Computed values

Q: What does GGA-PBEsol give for polar orthorhombic HfO<sub>2</sub> with Ce substituting for 6.25% of the cations (uniform switching through the tetragonal structure, (111) film, ε<sub>biax</sub> = +2%, one quasirandom Hf<sub>30</sub>Ce<sub>2</sub>O<sub>64</sub> cell) (remark: the same calculation in r2SCAN+rVV10 missed its lab check; real films switch at far lower fields)?
A: The intrinsic coercive field from the path's steepest slope (forward) is 12.3 MV/cm and the intrinsic coercive field from the path's steepest slope (backward) is 12.2 MV/cm.

Q: What does GGA-PBEsol give for polar orthorhombic Hf<sub>0.5</sub>Zr<sub>0.5</sub>O<sub>2</sub> (space group 29) with cation-site Y at 6.25% and compensating O vacancies on 1.56% of the O sublattice (uniform switching through the tetragonal structure, (001) film, ε<sub>biax</sub> = -1%, one quasirandom Hf<sub>15</sub>Zr<sub>15</sub>Y<sub>2</sub>O<sub>63</sub> cell) (remark: the same calculation in r2SCAN+rVV10 missed its lab check; real films switch at far lower fields)?
A: The intrinsic coercive field from the path's steepest slope (forward) is 10.0 MV/cm and the intrinsic coercive field from the path's steepest slope (backward) is 7.3 MV/cm.

Task: estimate the r²SCAN result for polar orthorhombic (Pca21) HfO2 with Mg on 3.12% of the cation sites and compensating vacancies on 1.56% of the O sites ((001) film at +1% biaxial strain, one quasi-random Hf31MgO63 cell, uniform polarization reversal with the polar and spacer layers swapping roles) (remark: the same calculation in r2SCAN+rVV10 missed its lab check; real films switch at far lower fields).
Answer: intrinsic coercive field from the path's steepest slope (forward) 25.8 MV/cm and intrinsic coercive field from the path's steepest slope (backward) 28.6 MV/cm

Q: What does r²SCAN+rVV10 give for polar orthorhombic ZrO<sub>2</sub> with Si substituting for 6.25% of the cations (uniform switching through the tetragonal structure, (001) film, ε<sub>biax</sub> = -2%, one quasirandom Zr<sub>30</sub>Si<sub>2</sub>O<sub>64</sub> cell) (remark: this method missed its lab check; the path passes a structure below both polar states; real films switch at far lower fields)?
A: The intrinsic coercive field from the path's steepest slope (forward) is 17.1 MV/cm and the intrinsic coercive field from the path's steepest slope (backward) is 17.1 MV/cm.

Task: estimate the GGA-PBEsol result for polar orthorhombic (Pca21) Hf0.5Zr0.5O2 ((111) film at +1% biaxial strain, one quasi-random Hf16Zr16O64 cell, uniform polarization reversal with the polar and spacer layers swapping roles) (remark: the same calculation in r2SCAN+rVV10 missed its lab check; another path to the same state is lower; real films switch at far lower fields).
Answer: intrinsic coercive field from the path's steepest slope (forward) 15.6 MV/cm and intrinsic coercive field from the path's steepest slope (backward) 15.0 MV/cm

Task: estimate the GGA-PBEsol result for Sc-doped wurtzite AlN with Sc on 33.3% of cation sites, filling adjacent (0001) planes one after another (stress-free conditions, Al<sub>32</sub>Sc<sub>16</sub>N<sub>48</sub> computational cell, concerted polarization reversal of the whole cell via the layered hexagonal geometry) (remark: the same calculation in r2SCAN+rVV10 missed its lab check; real films switch at far lower fields).
Answer: intrinsic coercive field from the path's steepest slope (forward) 13.0 MV/cm and intrinsic coercive field from the path's steepest slope (backward) 13.3 MV/cm

Q: What does r²SCAN give for polar orthorhombic HfO<sub>2</sub> (space group 29) with cation-site Lu at 6.25% and compensating O vacancies on 1.56% of the O sublattice (0 GPa, one Hf<sub>30</sub>Lu<sub>2</sub>O<sub>63</sub> quasirandom supercell, spatially uniform +P to −P switching, tetragonal pathway) (remark: the same calculation in r2SCAN+rVV10 missed its lab check; the tetragonal structure is distorted; real films switch at far lower fields)?
A: The intrinsic coercive field from the path's steepest slope (forward) is 17.1 MV/cm and the intrinsic coercive field from the path's steepest slope (backward) is 13.8 MV/cm.

Q: What does r²SCAN give for wurtzite-type ZnO with magnesium substituted on 50% of the cation sites (Zn<sub>24</sub>Mg<sub>24</sub>O<sub>48</sub> SQS (one configuration), (0001) film strained biaxially by +3%, homogeneous +P to -P or reverse switching through the layered hexagonal structure) (remark: the same calculation in r2SCAN+rVV10 missed its lab check; real films switch at far lower fields)?
A: The intrinsic coercive field from the path's steepest slope (forward) is 5.7 MV/cm and the intrinsic coercive field from the path's steepest slope (backward) is 5.8 MV/cm.